First-principles data

vdW-DF-cx gives an iodine dopant on a tellurium site in rhombohedral ordered YTe0.5S0.5 (#160) (site fraction 1/13) (remark: doubtful: it includes the strain energy of another functional's geometry) a substitution energy of 0.74 eV.
vdW-DF3-opt1 gives the (001) facet of cubic SrPtIn (#198) (film thickness 3.5 Å) a density of states within about 0.2 eV of the Fermi level of 0.889 states/eV per atom.
HISS gives Pt substituting for Ir (6-fold site) in Ir3Ni5Si8 (Cm) (1 in 6) a density of states within about 0.4 eV of the Fermi level of 0.149 states/eV per atom.
r2SCAN meta-GGA predicts that monoclinic Cu2GeSSe2 (#8) has a computed band gap of 0.00 eV.
r²SCAN+SOC gives the (101) facet of tetragonal Ti5InBi2 (#140) (film thickness 12.0 Å) a work function of 3.95 eV.
DFT (PBEsol) gives tetragonal CsKCuBrCl6 (#119) (remark: doubtful) a hole mass (harmonic mean over directions) of 0.499 m_e.
HISS gives orthorhombic Ta2NbWS8 (#25) a density of states within about 0.4 eV of the Fermi level of 0.360 states/eV per atom.
DFT-LDA predicts that a neutral arsenic antisite on the phosphorus site in orthorhombic In2Ga2PAs3 (#42) (32-site supercell, all Δμ = 0 relative to the elemental phases) (remark: doubtful: it includes the strain energy of another functional's geometry) has a formation energy of -0.02 eV.
mBEEF gives the (100) facet of tetragonal GdCo2B2 (#139) (film thickness 8.8 Å) (remark: doubtful) a magnetic moment of 1.40 μB per atom.
HSE06 hybrid DFT gives a neutral germanium vacancy defect in tetragonal Ba2GeBi5 (#107) (32-site supercell, all Δμ = 0 relative to the elemental phases) (remark: doubtful: it includes the strain energy of another functional's geometry) a formation energy of -0.43 eV.
HISS predicts that the (110) surface of Hf5Co4Zn (P4/mmm) (4.4 Å film) has a density of states within about 0.2 eV of the Fermi level of 0.294 states/eV per atom, a spin polarisation near the Fermi level of -5.00 % and a largest spin moment on one atom of 1.561 μB.
r2SCAN meta-GGA gives Fe substituting for Ir (4-fold site) in Hf3Ir5B2 (P4/mbm) (1 in 20) a density of states within about 0.4 eV of the Fermi level of 0.277 states/eV per atom.
r2SCAN meta-GGA predicts that the (100) facet of tetragonal ScCuOS (#129) (film thickness 12.6 Å) has an ionization energy of 4.45 eV.
HSE06 hybrid DFT gives the (11-20) facet of rhombohedral RbAlSbH (#160) (film thickness 17.5 Å) an ionization energy of 4.02 eV.
r2SCAN meta-GGA gives the (010) facet of monoclinic BaAgBiTe3 (#11) (film thickness 6.8 Å) an ionization energy of 4.62 eV.
r2SCAN meta-GGA predicts that Nb substituting for Ti in Hf3TiAs4 (P3m1) (1 in 4) has a lattice constant a of 3.766 Å, a lattice constant c of 12.51 Å, a mean distance from the doped site to its 6 nearest neighbours of 2.653 Å and a change in volume per atom of 0.253 %.
HSE06 hybrid DFT predicts that the (110) facet of orthorhombic K2Li2SnTe4 (#42) (film thickness 8.6 Å) (remark: doubtful: it includes the strain energy of another functional's geometry) has a surface energy of 0.17 J/m².
HSE06 hybrid DFT gives tetragonal BaBe2N2 (#140) a computed widest gap near the Fermi level of 2.336 eV and a computed gap between filled and empty levels of 2.336 eV.
DFT-LDA gives VCr2 (I4/mmm) (remark: doubtful: it includes the strain energy of another functional's geometry) a formation energy of -0.08 eV per atom.
MACE-MPA-0 (machine-learned potential) gives monoclinic Pt2Au3Ag2 (#12) a volume of 17.2 Å³ per atom.
r²SCAN+SOC predicts that the (001) surface of WRh2 (I41/amd) (11.5 Å film) has a density of states within about 0.2 eV of the Fermi level of 0.806 states/eV per atom.
HSE06 hybrid DFT gives Fr2NaInF6 (Fm-3m) a volume of 18.8 Å³ per atom.
DFT (PBEsol) gives the (010) facet of orthorhombic UReB4 (#65) (film thickness 4.6 Å) a computed band gap of 0.00 eV.
r2SCAN meta-GGA predicts that monoclinic WNi2Pt4Cu5 (#8) has a computed band gap of 0.00 eV.